Crystal, Symmetry, Case, Method, Remark, Result
cubic CaBeGe, F4̄3m, -, PBEsol, -, ε(0) 15.8
monoclinic KRbLaYTe₄, P2/m, -, MACE-MPA-0 (machine-learned potential), -, Debye characteristic temperature from elastic data 167.7 K
CsPb2F5, I4/mmm, +1.6% uniaxial strain along [100], PBEsol, -, average volume per atom 19.5 Å^3/atom
orthorhombic TiVNb₂N₂, Imm2, at the lattice parameters of TiVMo₂N₂, r²SCAN, -, electrical resistivity at 300 K 48.9 μΩ cm
Nb5Pd, Cmmm, -2% biaxial strain in the (010) plane, LDA, -, calculated bandgap energy 0.00 eV
NbRu2Al, Fm-3m, -, PBEsol+DMFT, -, highest long-lived on-site d-electron moment in the paramagnetic (PM) phase 0.066 Bohr magnetons; max. instantaneous d moment 1.650 Bohr magnetons
MgRhN, P4/mmm, -, HSE06, -, N(E) within ~0.4 eV of EF 0.394 states/eV per atom; max. Γ phonon freq. (computed cell) 795.4 cm^-1
hexagonal Sc₂AsTe, P6₃/mmc, -3% biaxial strain parallel to (0001), r²SCAN, -, wavenumber of the lowest-lying optical phonon at the Brillouin zone centre (negative if imaginary) 83.23 cm^-1
orthorhombic TaTi₂W₃, Amm2, -, r²SCAN, -, N(E) within ~0.2 eV of EF 1.207 states/eV per atom; orientation-averaged ρλ product 6.761 10⁻¹⁶ Ω m²
tetragonal SrGeP₂, I4̄2d, -, r²SCAN, -, average volume per atom 24.3 Å^3/atom
tetragonal Ca₂IrCuC, P4/mmm, -, PBEsol, -, bulk elastic modulus 83 GPa
Sr4SnTe5, I4/mmm, +1.5% uniaxial strain along [001], r²SCAN, -, mean ε_trans -0.158 %
monoclinic Cu₃ScIn₂O₆, C2/m, -, PBEsol, doubtful: it relaxed to a cell whose proportions differ from the given one's by over 8%, ε(0) 10.6
TiPdZn2, F-43m, -, vdW-DF, -, ΔHf -0.43 eV/atom
tetragonal MgZr₂Rh, P4mm, at 4.5 gigapascals, HISS, -, calculated bandgap energy 0.00 eV
monoclinic RbLiI₂O₆, Pm, -, HSE06, -, average volume per atom 20.6 Å^3/atom
monoclinic Cd₂MgCaSe₄, P2/m, -, PBEsol, -, me* 0.22 m0
rhombohedral MgLu₂SnO₆, R3̄, -, PBEsol, without LO-TO splitting, highest phonon wavenumber at q = 0 (without LO–TO splitting) 644 cm^-1
MgCd4Se2Te3, R3m, at 2 GPa, GW (G₀W₀@r²SCAN), -, calculated bandgap energy 1.42 eV
orthorhombic PtCu, Pmmn, -, PET-OMAD-S (machine-learned potential), -, average volume per atom 13.4 Å^3/atom
In2Al2P3Sb, Cm, -, SevenNet-l3i5 (machine-learned potential), -, "shear modulus (VRH average) 30.86 GPa; polycrystalline Young's modulus (Hill) 78.55 GPa; ν_VRH 0.272; Vickers hardness (empirical model) 4.661 GPa; speed of sound (longitudinal, polycrystalline) 4.956 km/s; aggregate shear-wave velocity VS 2.772 km/s"
ZnZr2Sn, I4/mmm, -, MACE-MPA-0 (machine-learned potential), -, shear modulus (VRH average) 33.75 GPa; polycrystalline Young's modulus (Hill) 90.28 GPa; single-crystal elastic constant C11 104.3 GPa; single-crystal elastic constant C12 82.10 GPa; single-crystal elastic constant C13 79.63 GPa; single-crystal elastic constant C33 156.5 GPa
In2BiSbS4, P2/m, -, LDA, -, wavenumber of the lowest-lying optical phonon at the Brillouin zone centre (negative if imaginary) 20.87 cm^-1
trigonal KInSe₂, P3̄m1, -, PBEsol, -, ε(0) 14.4
monoclinic GaGeTe (gallium germanium telluride), C2/m, "under uniaxial strain of +2.25% in the [100] direction, other dimensions fixed", PBE0-1/3, -, calculated Eg (direct) 1.506 eV
tetragonal K₂TlVSe₄, I4̄2m, -2% [001] uniaxial strain, HSE06, -, average volume per atom 30.9 Å^3/atom
monoclinic KRbAuBr₃I, Pm, -, PBEsol, -, "N(E) within ~0.2 eV of EF 0.355 states/eV per atom; shear modulus (VRH average) 6.02 GPa; polycrystalline Young's modulus (Hill) 15.39 GPa; ν_VRH 0.278; speed of sound (longitudinal, polycrystalline) 2.092 km/s; aggregate shear-wave velocity VS 1.161 km/s"
1T-hafnium disulfide, -, +3.6% [11̄00]/[112̄0] shear strain, HSE06+D3(BJ), -, calculated Eg (direct) 2.672 eV
delta-AuSn, P6₃/mmc, +0.5% [0001] uniaxial strain, HSE06, -, N(E) within ~0.2 eV of EF 0.325 states/eV per atom; avg. Fermi velocity vF 11.46 10⁵ m/s; elastic strain energy 0.155 meV per atom; axial stress under uniaxial loading (tensile positive) 0.631 GPa
trigonal Sc₃Te₂Se, P3̄m1, -, PBEsol, -, ΔHf -1.33 eV/atom
hexagonal Ti₅C₂N₃, P6̄m2, -, PBEsol, -, N(E) within ~0.2 eV of EF 0.814 states/eV per atom
monoclinic CsLiCd₃O₄, Cm, -, PBEsol, -, wavenumber of the lowest-lying optical phonon at the Brillouin zone centre (negative if imaginary) 55.21 cm^-1